Calculations on L12 Ni3Ge with PBE yield a lowest optical phonon at the zone centre (negative if imaginary) of 159.2 cm⁻¹. Calculations on β-GaSe in P63/mmc with LDA yield a lowest optical phonon at the zone centre (negative if imaginary) of 19.21 cm⁻¹. With PBE, we obtain for NbAl in P-6m2, No. 187 a lowest optical phonon at the zone centre (negative if imaginary) of 172.5 cm⁻¹. Calculations on ScAlO3 in C2/c, No. 15 with MACE-MPA-0 (machine-learned potential) yield a lowest optical phonon at the zone centre (negative if imaginary) of -217.4 cm⁻¹.